Relaxed structures from a DFT study of the etch step *OH + *OH → *O + H2O(g) (H2O forming from OH and a neighbouring OH; once the site has reacted with 2 HBr) on bare anatase TiO2(001)

They can include metastable forms and reference structures, such as a clean host or a free molecule. Learned potentials proposed many of the starting structures, and made any amorphous part.

A slab (BrHO72Ti36), relaxed in r2SCAN+rVV10 with the first 54 atoms held:
110
Lattice="11.3252 0 0 0 11.3252 0 0 0 22.5" pbc="T T F"
O 3.769 2.027 6
O 7.544 2.027 6
O 11.319 2.027 6
O 3.769 5.802 6
O 7.544 5.802 6
O 11.319 5.802 6
O 3.769 9.577 6
O 7.544 9.577 6
O 11.319 9.577 6
Ti 3.769 3.681 6.552
Ti 7.544 3.681 6.552
Ti 11.319 3.681 6.552
Ti 3.769 7.456 6.552
Ti 7.544 7.456 6.552
Ti 11.319 7.456 6.552
Ti 3.769 11.231 6.552
Ti 7.544 11.231 6.552
Ti 11.319 11.231 6.552
O 1.882 0.134 6.915
O 5.657 0.134 6.915
O 9.432 0.134 6.915
O 1.882 3.909 6.915
O 5.657 3.909 6.915
O 9.432 3.909 6.915
O 1.882 7.684 6.915
O 5.657 7.684 6.915
O 9.432 7.684 6.915
O 3.769 3.637 8.476
O 7.544 3.637 8.476
O 11.319 3.637 8.476
O 3.769 7.412 8.476
O 7.544 7.412 8.476
O 11.319 7.412 8.476
O 3.769 11.187 8.476
O 7.544 11.187 8.476
O 11.319 11.187 8.476
Ti 1.881 3.761 8.87
Ti 5.657 3.761 8.87
Ti 9.432 3.761 8.87
Ti 1.881 7.536 8.87
Ti 5.657 7.536 8.87
Ti 9.432 7.536 8.87
Ti 1.881 11.311 8.87
Ti 5.657 11.311 8.87
Ti 9.432 11.311 8.87
O 1.881 1.839 9.29
O 5.657 1.839 9.29
O 9.432 1.839 9.29
O 1.881 5.614 9.29
O 5.657 5.614 9.29
O 9.432 5.614 9.29
O 1.881 9.389 9.29
O 5.657 9.389 9.29
O 9.432 9.389 9.29
O 1.936 7.504 10.849
O 9.381 7.503 10.849
O 1.892 3.729 10.856
O 5.659 3.717 10.859
O 9.426 3.729 10.856
O 5.659 7.507 10.862
O 1.812 11.285 10.872
O 5.659 11.283 10.864
O 9.506 11.285 10.872
Ti 1.923 5.637 11.238
Ti 9.394 5.639 11.239
Ti 1.845 1.853 11.282
Ti 5.659 1.874 11.297
Ti 9.473 1.856 11.283
Ti 5.659 5.653 11.264
Ti 1.839 9.408 11.287
Ti 5.659 9.43 11.296
Ti 9.48 9.41 11.287
O 11.321 5.652 11.583
O 3.751 1.757 11.695
O 7.568 1.757 11.696
O 11.321 1.939 11.701
O 3.788 5.518 11.653
O 7.529 5.518 11.653
O 11.321 9.236 11.667
O 3.759 9.334 11.682
O 7.557 9.333 11.682
O 1.89 5.734 13.182
O 9.426 5.734 13.182
O 5.658 5.757 13.231
O 1.841 9.477 13.244
O 5.659 9.519 13.247
O 9.476 9.478 13.244
O 1.829 1.946 13.281
O 9.49 1.945 13.283
O 5.659 1.974 13.252
Ti 11.321 5.731 13.461
Ti 3.757 1.756 13.605
Ti 7.562 1.756 13.605
Ti 3.777 5.541 13.586
Ti 7.539 5.541 13.586
Ti 3.752 9.302 13.591
Ti 7.564 9.302 13.591
Ti 11.322 2.329 13.707
Ti 11.321 9.077 13.749
O 3.751 0.09 14.118
O 7.566 0.091 14.12
O 3.756 3.883 14.129
O 7.56 3.883 14.129
O 11.321 4.015 14.142
O 3.758 7.631 14.115
O 7.559 7.63 14.115
O 11.321 7.363 14.253
O 11.319 9.902 15.303
H 11.322 10.82 15.638
Br 0.007 1.582 16.031

A slab (BrHO72Ti36), relaxed in r2SCAN+rVV10 with the first 54 atoms held:
110
Lattice="11.3252 0 0 0 11.3252 0 0 0 22.5" pbc="T T F"
O 3.769 2.027 6
O 7.544 2.027 6
O 11.319 2.027 6
O 3.769 5.802 6
O 7.544 5.802 6
O 11.319 5.802 6
O 3.769 9.577 6
O 7.544 9.577 6
O 11.319 9.577 6
Ti 3.769 3.681 6.552
Ti 7.544 3.681 6.552
Ti 11.319 3.681 6.552
Ti 3.769 7.456 6.552
Ti 7.544 7.456 6.552
Ti 11.319 7.456 6.552
Ti 3.769 11.231 6.552
Ti 7.544 11.231 6.552
Ti 11.319 11.231 6.552
O 1.882 0.134 6.915
O 5.657 0.134 6.915
O 9.432 0.134 6.915
O 1.882 3.909 6.915
O 5.657 3.909 6.915
O 9.432 3.909 6.915
O 1.882 7.684 6.915
O 5.657 7.684 6.915
O 9.432 7.684 6.915
O 3.769 3.637 8.476
O 7.544 3.637 8.476
O 11.319 3.637 8.476
O 3.769 7.412 8.476
O 7.544 7.412 8.476
O 11.319 7.412 8.476
O 3.769 11.187 8.476
O 7.544 11.187 8.476
O 11.319 11.187 8.476
Ti 1.881 3.761 8.87
Ti 5.657 3.761 8.87
Ti 9.432 3.761 8.87
Ti 1.881 7.536 8.87
Ti 5.657 7.536 8.87
Ti 9.432 7.536 8.87
Ti 1.881 11.311 8.87
Ti 5.657 11.311 8.87
Ti 9.432 11.311 8.87
O 1.881 1.839 9.29
O 5.657 1.839 9.29
O 9.432 1.839 9.29
O 1.881 5.614 9.29
O 5.657 5.614 9.29
O 9.432 5.614 9.29
O 1.881 9.389 9.29
O 5.657 9.389 9.29
O 9.432 9.389 9.29
O 1.907 3.729 10.851
O 5.66 3.722 10.859
O 9.411 3.729 10.85
O 1.92 7.504 10.853
O 5.66 7.513 10.861
O 9.398 7.503 10.853
O 1.812 11.277 10.871
O 5.659 11.273 10.862
O 9.507 11.277 10.871
Ti 1.923 5.634 11.241
Ti 9.395 5.635 11.241
Ti 1.844 1.861 11.289
Ti 5.659 1.873 11.29
Ti 9.474 1.863 11.288
Ti 5.66 5.653 11.266
Ti 1.842 9.415 11.281
Ti 5.66 9.429 11.3
Ti 9.477 9.417 11.282
O 11.322 5.566 11.592
O 3.763 1.734 11.68
O 7.556 1.734 11.68
O 11.321 1.903 11.699
O 3.789 5.525 11.655
O 7.53 5.524 11.655
O 11.322 9.214 11.677
O 3.748 9.337 11.697
O 7.571 9.337 11.698
O 1.867 2.033 13.241
O 5.659 1.999 13.246
O 9.451 2.034 13.242
O 1.891 5.746 13.184
O 9.427 5.746 13.184
O 5.659 5.804 13.229
O 1.81 9.534 13.271
O 5.659 9.534 13.25
O 9.509 9.534 13.272
Ti 11.322 5.663 13.468
Ti 3.758 1.775 13.589
Ti 7.56 1.775 13.59
Ti 3.78 5.565 13.59
Ti 7.538 5.565 13.59
Ti 3.75 9.341 13.605
Ti 7.569 9.341 13.605
Ti 11.322 2.32 13.727
Ti 11.322 9.068 13.713
O 3.744 0.11 14.119
O 7.574 0.11 14.12
O 3.779 3.916 14.132
O 7.54 3.915 14.132
O 3.741 7.675 14.131
O 7.577 7.675 14.131
O 11.321 7.393 14.154
O 11.322 4.043 14.255
O 11.322 1.455 15.249
H 11.323 0.535 15.589
Br 0.001 9.81 16.054

A slab (Br2H2O72Ti36), relaxed in r2SCAN+rVV10 with the first 54 atoms held:
112
Lattice="11.3252 0 0 0 11.3252 0 0 0 22.5" pbc="T T F"
O 3.769 2.027 6
O 7.544 2.027 6
O 11.319 2.027 6
O 3.769 5.802 6
O 7.544 5.802 6
O 11.319 5.802 6
O 3.769 9.577 6
O 7.544 9.577 6
O 11.319 9.577 6
Ti 3.769 3.681 6.552
Ti 7.544 3.681 6.552
Ti 11.319 3.681 6.552
Ti 3.769 7.456 6.552
Ti 7.544 7.456 6.552
Ti 11.319 7.456 6.552
Ti 3.769 11.231 6.552
Ti 7.544 11.231 6.552
Ti 11.319 11.231 6.552
O 1.882 0.134 6.915
O 5.657 0.134 6.915
O 9.432 0.134 6.915
O 1.882 3.909 6.915
O 5.657 3.909 6.915
O 9.432 3.909 6.915
O 1.882 7.684 6.915
O 5.657 7.684 6.915
O 9.432 7.684 6.915
O 3.769 3.637 8.476
O 7.544 3.637 8.476
O 11.319 3.637 8.476
O 3.769 7.412 8.476
O 7.544 7.412 8.476
O 11.319 7.412 8.476
O 3.769 11.187 8.476
O 7.544 11.187 8.476
O 11.319 11.187 8.476
Ti 1.881 3.761 8.87
Ti 5.657 3.761 8.87
Ti 9.432 3.761 8.87
Ti 1.881 7.536 8.87
Ti 5.657 7.536 8.87
Ti 9.432 7.536 8.87
Ti 1.881 11.311 8.87
Ti 5.657 11.311 8.87
Ti 9.432 11.311 8.87
O 1.881 1.839 9.29
O 5.657 1.839 9.29
O 9.432 1.839 9.29
O 1.881 5.614 9.29
O 5.657 5.614 9.29
O 9.432 5.614 9.29
O 1.881 9.389 9.29
O 5.657 9.389 9.29
O 9.432 9.389 9.29
O 1.883 3.727 10.849
O 9.435 3.726 10.849
O 5.66 3.72 10.857
O 1.905 7.504 10.856
O 5.659 7.507 10.859
O 9.411 7.503 10.856
O 1.856 11.284 10.871
O 5.662 11.278 10.864
O 9.463 11.285 10.871
Ti 1.93 5.637 11.24
Ti 9.385 5.639 11.238
Ti 1.866 1.863 11.282
Ti 5.66 1.873 11.291
Ti 9.458 1.865 11.282
Ti 5.658 5.653 11.262
Ti 1.841 9.415 11.29
Ti 5.659 9.43 11.295
Ti 9.475 9.418 11.29
O 3.784 5.521 11.65
O 7.531 5.52 11.65
O 11.319 5.601 11.582
O 3.764 1.757 11.685
O 7.562 1.759 11.69
O 11.322 1.848 11.711
O 3.764 9.319 11.693
O 7.553 9.318 11.693
O 11.32 9.324 11.666
O 5.66 1.98 13.25
O 1.862 2.05 13.244
O 1.889 5.699 13.189
O 9.424 5.693 13.186
O 5.658 5.764 13.219
O 9.466 2.05 13.263
O 1.85 9.453 13.257
O 5.658 9.522 13.261
O 9.465 9.452 13.257
Ti 11.317 5.734 13.432
Ti 3.761 1.771 13.606
Ti 7.556 1.772 13.606
Ti 3.781 5.545 13.593
Ti 7.533 5.541 13.593
Ti 3.758 9.291 13.601
Ti 7.557 9.289 13.601
Ti 11.324 1.93 13.705
Ti 11.319 9.233 13.746
O 11.317 0.064 13.979
O 11.319 7.447 13.974
O 3.732 0.105 14.107
O 7.585 0.107 14.11
O 3.765 7.619 14.123
O 7.551 7.617 14.121
O 3.781 3.899 14.153
O 7.533 3.894 14.152
O 11.317 3.982 14.24
H 0.055 11.308 14.958
H 0.187 3.871 15.192
Br 0.006 9.418 16.217
Br 0.223 1.95 16.282

A slab (Br2H2O72Ti36), relaxed in r2SCAN+rVV10 with the first 54 atoms held:
112
Lattice="11.3252 0 0 0 11.3252 0 0 0 22.5" pbc="T T F"
O 3.769 2.027 6
O 7.544 2.027 6
O 11.319 2.027 6
O 3.769 5.802 6
O 7.544 5.802 6
O 11.319 5.802 6
O 3.769 9.577 6
O 7.544 9.577 6
O 11.319 9.577 6
Ti 3.769 3.681 6.552
Ti 7.544 3.681 6.552
Ti 11.319 3.681 6.552
Ti 3.769 7.456 6.552
Ti 7.544 7.456 6.552
Ti 11.319 7.456 6.552
Ti 3.769 11.231 6.552
Ti 7.544 11.231 6.552
Ti 11.319 11.231 6.552
O 1.882 0.134 6.915
O 5.657 0.134 6.915
O 9.432 0.134 6.915
O 1.882 3.909 6.915
O 5.657 3.909 6.915
O 9.432 3.909 6.915
O 1.882 7.684 6.915
O 5.657 7.684 6.915
O 9.432 7.684 6.915
O 3.769 3.637 8.476
O 7.544 3.637 8.476
O 11.319 3.637 8.476
O 3.769 7.412 8.476
O 7.544 7.412 8.476
O 11.319 7.412 8.476
O 3.769 11.187 8.476
O 7.544 11.187 8.476
O 11.319 11.187 8.476
Ti 1.881 3.761 8.87
Ti 5.657 3.761 8.87
Ti 9.432 3.761 8.87
Ti 1.881 7.536 8.87
Ti 5.657 7.536 8.87
Ti 9.432 7.536 8.87
Ti 1.881 11.311 8.87
Ti 5.657 11.311 8.87
Ti 9.432 11.311 8.87
O 1.881 1.839 9.29
O 5.657 1.839 9.29
O 9.432 1.839 9.29
O 1.881 5.614 9.29
O 5.657 5.614 9.29
O 9.432 5.614 9.29
O 1.881 9.389 9.29
O 5.657 9.389 9.29
O 9.432 9.389 9.29
O 1.876 3.726 10.85
O 9.428 3.728 10.849
O 5.652 3.72 10.857
O 1.902 7.504 10.856
O 5.653 7.507 10.859
O 9.406 7.504 10.855
O 1.849 11.285 10.871
O 5.648 11.278 10.864
O 9.457 11.284 10.871
Ti 1.928 5.637 11.238
Ti 9.383 5.636 11.24
Ti 1.852 1.864 11.282
Ti 5.651 1.873 11.291
Ti 9.444 1.864 11.284
Ti 5.655 5.653 11.263
Ti 1.837 9.416 11.29
Ti 5.654 9.43 11.296
Ti 9.473 9.416 11.291
O 3.782 5.519 11.65
O 11.318 5.603 11.581
O 3.749 1.761 11.691
O 7.547 1.756 11.684
O 11.316 1.85 11.712
O 7.528 5.522 11.651
O 3.759 9.318 11.694
O 7.547 9.319 11.693
O 11.318 9.323 11.665
O 5.653 1.981 13.249
O 9.446 2.055 13.239
O 1.888 5.688 13.185
O 9.424 5.699 13.19
O 5.654 5.764 13.22
O 1.843 2.045 13.268
O 1.846 9.458 13.258
O 5.654 9.521 13.261
O 9.462 9.45 13.255
Ti 11.322 5.735 13.432
Ti 3.758 1.772 13.606
Ti 7.553 1.771 13.607
Ti 3.779 5.54 13.593
Ti 7.531 5.547 13.594
Ti 3.755 9.289 13.601
Ti 7.555 9.29 13.601
Ti 11.316 1.932 13.705
Ti 11.32 9.234 13.748
O 11.309 0.065 13.978
O 11.323 7.448 13.974
O 3.73 0.107 14.109
O 7.583 0.106 14.106
O 3.758 7.617 14.12
O 7.547 7.618 14.124
O 3.779 3.892 14.152
O 7.531 3.901 14.155
O 11.323 3.982 14.24
H 11.176 11.314 14.95
H 11.057 3.875 15.175
Br 11.273 9.418 16.217
Br 11.009 1.952 16.274

A slab (Br2H2O72Ti36), relaxed in r2SCAN+rVV10 with the first 54 atoms held:
112
Lattice="11.3252 0 0 0 11.3252 0 0 0 22.5" pbc="T T F"
O 3.769 2.027 6
O 7.544 2.027 6
O 11.319 2.027 6
O 3.769 5.802 6
O 7.544 5.802 6
O 11.319 5.802 6
O 3.769 9.577 6
O 7.544 9.577 6
O 11.319 9.577 6
Ti 3.769 3.681 6.552
Ti 7.544 3.681 6.552
Ti 11.319 3.681 6.552
Ti 3.769 7.456 6.552
Ti 7.544 7.456 6.552
Ti 11.319 7.456 6.552
Ti 3.769 11.231 6.552
Ti 7.544 11.231 6.552
Ti 11.319 11.231 6.552
O 1.882 0.134 6.915
O 5.657 0.134 6.915
O 9.432 0.134 6.915
O 1.882 3.909 6.915
O 5.657 3.909 6.915
O 9.432 3.909 6.915
O 1.882 7.684 6.915
O 5.657 7.684 6.915
O 9.432 7.684 6.915
O 3.769 3.637 8.476
O 7.544 3.637 8.476
O 11.319 3.637 8.476
O 3.769 7.412 8.476
O 7.544 7.412 8.476
O 11.319 7.412 8.476
O 3.769 11.187 8.476
O 7.544 11.187 8.476
O 11.319 11.187 8.476
Ti 1.881 3.761 8.87
Ti 5.657 3.761 8.87
Ti 9.432 3.761 8.87
Ti 1.881 7.536 8.87
Ti 5.657 7.536 8.87
Ti 9.432 7.536 8.87
Ti 1.881 11.311 8.87
Ti 5.657 11.311 8.87
Ti 9.432 11.311 8.87
O 1.881 1.839 9.29
O 5.657 1.839 9.29
O 9.432 1.839 9.29
O 1.881 5.614 9.29
O 5.657 5.614 9.29
O 9.432 5.614 9.29
O 1.881 9.389 9.29
O 5.657 9.389 9.29
O 9.432 9.389 9.29
O 9.42 3.726 10.843
O 1.935 11.28 10.843
O 9.39 11.287 10.85
O 1.893 3.722 10.86
O 5.668 3.731 10.857
O 1.849 7.509 10.872
O 5.662 7.5 10.865
O 9.469 7.506 10.877
O 5.677 11.273 10.861
Ti 1.946 1.849 11.237
Ti 9.394 1.866 11.228
Ti 5.674 1.877 11.263
Ti 1.821 5.635 11.29
Ti 9.479 5.636 11.281
Ti 5.656 5.652 11.292
Ti 1.849 9.413 11.283
Ti 5.666 9.422 11.295
Ti 9.481 9.42 11.284
O 3.8 1.758 11.648
O 11.32 1.76 11.585
O 11.312 5.543 11.648
O 0 9.48 11.646
O 7.549 1.768 11.669
O 3.758 5.539 11.689
O 7.551 5.545 11.7
O 3.774 9.303 11.691
O 7.559 9.295 11.692
O 1.897 1.892 13.184
O 5.663 2.007 13.226
O 9.458 2.075 13.208
O 1.861 9.571 13.247
O 9.466 5.6 13.266
O 1.842 5.696 13.261
O 5.647 5.727 13.261
O 5.671 9.532 13.263
O 9.465 9.584 13.256
Ti 11.308 1.898 13.429
Ti 3.792 1.762 13.59
Ti 7.541 1.819 13.607
Ti 3.745 5.53 13.589
Ti 7.544 5.523 13.608
Ti 3.764 9.304 13.596
Ti 7.568 9.3 13.593
O 11.291 7.594 13.711
Ti 0.002 9.361 13.73
Ti 11.284 5.797 13.771
O 3.79 0.115 14.144
O 7.577 0.171 14.14
O 0.261 3.656 14.091
O 3.688 3.845 14.136
O 3.745 7.632 14.097
O 7.59 7.627 14.093
O 7.524 3.86 14.168
O 11.292 0.225 14.254
H 1.211 3.709 14.298
H 0.129 0.08 15.205
Br 11.232 5.778 16.182
Br 0.149 9.363 16.203

A slab (Br2H2O72Ti36), relaxed in r2SCAN+rVV10 with the first 54 atoms held:
112
Lattice="11.3252 0 0 0 11.3252 0 0 0 22.5" pbc="T T F"
O 3.769 2.027 6
O 7.544 2.027 6
O 11.319 2.027 6
O 3.769 5.802 6
O 7.544 5.802 6
O 11.319 5.802 6
O 3.769 9.577 6
O 7.544 9.577 6
O 11.319 9.577 6
Ti 3.769 3.681 6.552
Ti 7.544 3.681 6.552
Ti 11.319 3.681 6.552
Ti 3.769 7.456 6.552
Ti 7.544 7.456 6.552
Ti 11.319 7.456 6.552
Ti 3.769 11.231 6.552
Ti 7.544 11.231 6.552
Ti 11.319 11.231 6.552
O 1.882 0.134 6.915
O 5.657 0.134 6.915
O 9.432 0.134 6.915
O 1.882 3.909 6.915
O 5.657 3.909 6.915
O 9.432 3.909 6.915
O 1.882 7.684 6.915
O 5.657 7.684 6.915
O 9.432 7.684 6.915
O 3.769 3.637 8.476
O 7.544 3.637 8.476
O 11.319 3.637 8.476
O 3.769 7.412 8.476
O 7.544 7.412 8.476
O 11.319 7.412 8.476
O 3.769 11.187 8.476
O 7.544 11.187 8.476
O 11.319 11.187 8.476
Ti 1.881 3.761 8.87
Ti 5.657 3.761 8.87
Ti 9.432 3.761 8.87
Ti 1.881 7.536 8.87
Ti 5.657 7.536 8.87
Ti 9.432 7.536 8.87
Ti 1.881 11.311 8.87
Ti 5.657 11.311 8.87
Ti 9.432 11.311 8.87
O 1.881 1.839 9.29
O 5.657 1.839 9.29
O 9.432 1.839 9.29
O 1.881 5.614 9.29
O 5.657 5.614 9.29
O 9.432 5.614 9.29
O 1.881 9.389 9.29
O 5.657 9.389 9.29
O 9.432 9.389 9.29
O 9.49 3.7 10.842
O 5.656 11.305 10.806
O 1.886 3.72 10.879
O 5.651 3.72 10.887
O 1.935 7.515 10.869
O 5.745 7.53 10.885
O 9.281 7.507 10.877
O 1.838 11.278 10.854
O 9.434 11.281 10.856
Ti 9.398 1.847 11.223
Ti 1.923 1.855 11.236
Ti 5.612 1.893 11.241
Ti 9.367 5.609 11.26
Ti 1.906 9.36 11.25
Ti 5.655 9.446 11.259
Ti 9.319 9.384 11.267
Ti 2.067 5.613 11.367
Ti 5.645 5.702 11.366
O 3.871 5.617 11.557
O 11.301 5.777 11.599
O 11.263 9.264 11.637
O 3.757 9.363 11.648
O 3.75 1.778 11.68
O 7.542 1.796 11.673
O 11.308 1.833 11.657
O 7.57 5.385 11.709
O 7.517 9.419 11.733
O 5.606 9.945 13.117
O 1.867 1.841 13.236
O 5.606 1.753 13.221
O 9.489 5.344 13.193
O 1.822 5.544 13.207
O 1.832 9.527 13.221
O 9.459 1.854 13.269
O 9.405 9.586 13.287
Ti 0.05 5.774 13.428
O 5.976 5.998 13.448
Ti 11.285 1.865 13.497
Ti 11.252 9.279 13.473
Ti 7.484 1.779 13.585
Ti 3.754 9.671 13.597
Ti 3.747 1.662 13.68
Ti 7.662 5.163 13.723
Ti 7.453 9.816 13.739
O 11.262 7.552 13.98
O 0.145 0.014 14.216
O 7.437 3.478 14.235
O 0.184 3.688 14.195
O 3.595 0.053 14.38
O 7.569 0.195 14.428
H 1.095 11.301 14.427
H 1.125 3.724 14.458
O 4.035 8.287 14.586
O 7.003 8.629 14.901
Ti 5.589 7.235 14.968
Br 3.71 3.404 15.302
Br 8.269 6.084 15.865
O 5.215 6.507 16.359

A slab (Br2H2O72Ti36), relaxed in r2SCAN+rVV10 with the first 54 atoms held:
112
Lattice="11.3252 0 0 0 11.3252 0 0 0 22.5" pbc="T T F"
O 3.769 2.027 6
O 7.544 2.027 6
O 11.319 2.027 6
O 3.769 5.802 6
O 7.544 5.802 6
O 11.319 5.802 6
O 3.769 9.577 6
O 7.544 9.577 6
O 11.319 9.577 6
Ti 3.769 3.681 6.552
Ti 7.544 3.681 6.552
Ti 11.319 3.681 6.552
Ti 3.769 7.456 6.552
Ti 7.544 7.456 6.552
Ti 11.319 7.456 6.552
Ti 3.769 11.231 6.552
Ti 7.544 11.231 6.552
Ti 11.319 11.231 6.552
O 1.882 0.134 6.915
O 5.657 0.134 6.915
O 9.432 0.134 6.915
O 1.882 3.909 6.915
O 5.657 3.909 6.915
O 9.432 3.909 6.915
O 1.882 7.684 6.915
O 5.657 7.684 6.915
O 9.432 7.684 6.915
O 3.769 3.637 8.476
O 7.544 3.637 8.476
O 11.319 3.637 8.476
O 3.769 7.412 8.476
O 7.544 7.412 8.476
O 11.319 7.412 8.476
O 3.769 11.187 8.476
O 7.544 11.187 8.476
O 11.319 11.187 8.476
Ti 1.881 3.761 8.87
Ti 5.657 3.761 8.87
Ti 9.432 3.761 8.87
Ti 1.881 7.536 8.87
Ti 5.657 7.536 8.87
Ti 9.432 7.536 8.87
Ti 1.881 11.311 8.87
Ti 5.657 11.311 8.87
Ti 9.432 11.311 8.87
O 1.881 1.839 9.29
O 5.657 1.839 9.29
O 9.432 1.839 9.29
O 1.881 5.614 9.29
O 5.657 5.614 9.29
O 9.432 5.614 9.29
O 1.881 9.389 9.29
O 5.657 9.389 9.29
O 9.432 9.389 9.29
O 9.463 3.747 10.795
O 1.887 3.725 10.861
O 5.649 3.722 10.85
O 1.877 7.513 10.866
O 5.685 7.5 10.866
O 9.411 7.502 10.876
O 1.886 11.272 10.864
O 5.692 11.272 10.879
O 9.415 11.286 10.88
Ti 9.394 1.876 11.232
Ti 1.922 5.641 11.238
Ti 9.402 5.631 11.223
Ti 1.923 1.84 11.255
Ti 5.708 1.851 11.298
Ti 5.657 5.633 11.252
Ti 1.813 9.414 11.325
Ti 5.724 9.412 11.328
Ti 9.418 9.424 11.328
O 0.007 1.789 11.599
O 7.548 5.502 11.648
O 3.774 5.554 11.647
O 11.322 5.622 11.6
O 3.78 1.745 11.672
O 7.574 1.83 11.671
O 3.766 9.316 11.732
O 7.561 9.328 11.74
O 11.288 9.38 11.728
O 9.521 2.485 13.101
O 1.857 1.934 13.245
O 5.664 2.031 13.237
O 9.466 5.478 13.207
O 1.873 5.685 13.198
O 5.653 5.659 13.207
O 5.698 9.398 13.296
O 1.827 9.498 13.294
O 9.411 9.424 13.355
Ti 11.278 2.021 13.452
Ti 11.305 5.703 13.459
Ti 3.803 1.741 13.589
Ti 3.774 5.546 13.591
Ti 7.536 5.528 13.587
Ti 3.772 9.263 13.606
Ti 7.603 2.224 13.68
Ti 7.551 9.029 13.829
Ti 11.299 9.222 13.818
O 11.271 7.43 13.972
O 3.796 0.072 14.071
O 10.859 0.359 14.118
O 7.623 7.31 14.14
O 3.741 7.563 14.102
O 3.678 3.888 14.168
O 0.276 3.866 14.299
H 9.918 0.327 14.42
H 1.232 3.851 14.485
O 7.515 3.993 14.451
O 8.024 0.911 14.58
Br 7.325 9.703 16.093
Br 0.217 9.549 16.183

A slab (Br2O71Ti36), relaxed in r2SCAN+rVV10 with the first 54 atoms held:
109
Lattice="11.3252 0 0 0 11.3252 0 0 0 22.5" pbc="T T F"
O 3.769 2.027 6
O 7.544 2.027 6
O 11.319 2.027 6
O 3.769 5.802 6
O 7.544 5.802 6
O 11.319 5.802 6
O 3.769 9.577 6
O 7.544 9.577 6
O 11.319 9.577 6
Ti 3.769 3.681 6.552
Ti 7.544 3.681 6.552
Ti 11.319 3.681 6.552
Ti 3.769 7.456 6.552
Ti 7.544 7.456 6.552
Ti 11.319 7.456 6.552
Ti 3.769 11.231 6.552
Ti 7.544 11.231 6.552
Ti 11.319 11.231 6.552
O 1.882 0.134 6.915
O 5.657 0.134 6.915
O 9.432 0.134 6.915
O 1.882 3.909 6.915
O 5.657 3.909 6.915
O 9.432 3.909 6.915
O 1.882 7.684 6.915
O 5.657 7.684 6.915
O 9.432 7.684 6.915
O 3.769 3.637 8.476
O 7.544 3.637 8.476
O 11.319 3.637 8.476
O 3.769 7.412 8.476
O 7.544 7.412 8.476
O 11.319 7.412 8.476
O 3.769 11.187 8.476
O 7.544 11.187 8.476
O 11.319 11.187 8.476
Ti 1.881 3.761 8.87
Ti 5.657 3.761 8.87
Ti 9.432 3.761 8.87
Ti 1.881 7.536 8.87
Ti 5.657 7.536 8.87
Ti 9.432 7.536 8.87
Ti 1.881 11.311 8.87
Ti 5.657 11.311 8.87
Ti 9.432 11.311 8.87
O 1.881 1.839 9.29
O 5.657 1.839 9.29
O 9.432 1.839 9.29
O 1.881 5.614 9.29
O 5.657 5.614 9.29
O 9.432 5.614 9.29
O 1.881 9.389 9.29
O 5.657 9.389 9.29
O 9.432 9.389 9.29
O 5.634 11.282 10.845
O 1.916 3.743 10.856
O 5.657 3.723 10.858
O 9.408 3.732 10.855
O 1.934 7.491 10.855
O 5.689 7.503 10.876
O 9.361 7.498 10.866
O 1.797 11.282 10.871
O 9.547 11.286 10.853
Ti 9.44 1.845 11.246
Ti 1.887 1.861 11.257
Ti 5.645 1.856 11.258
Ti 1.93 5.639 11.279
Ti 5.712 5.647 11.29
Ti 9.335 5.633 11.271
Ti 1.894 9.405 11.274
Ti 5.712 9.417 11.306
Ti 9.379 9.403 11.283
O 7.557 1.725 11.631
O 3.748 1.753 11.662
O 0.006 1.981 11.662
O 3.802 5.549 11.708
O 7.534 5.514 11.685
O 11.303 5.624 11.668
O 0.005 9.165 11.657
O 3.753 9.314 11.673
O 7.563 9.41 11.662
O 5.647 1.948 13.194
O 9.475 1.906 13.209
O 1.855 1.982 13.241
O 1.878 5.717 13.242
O 5.639 9.641 13.209
O 9.511 9.659 13.208
O 5.72 5.705 13.292
O 9.378 5.682 13.264
O 1.841 9.531 13.251
Ti 11.298 5.693 13.512
Ti 11.308 9.175 13.535
Ti 3.767 1.78 13.597
Ti 7.545 1.837 13.556
Ti 11.321 2.223 13.562
Ti 3.811 5.543 13.619
Ti 3.79 9.333 13.586
Ti 7.543 5.302 13.821
Ti 7.561 9.845 13.781
O 3.734 0.132 14.134
O 3.777 3.872 14.136
O 11.298 3.9 14.143
O 11.278 7.498 14.111
O 3.787 7.656 14.085
O 7.566 3.601 14.16
O 7.553 0.32 14.428
O 7.585 8.772 14.987
Br 0.033 0.121 15.09
Br 7.565 6.004 16.074
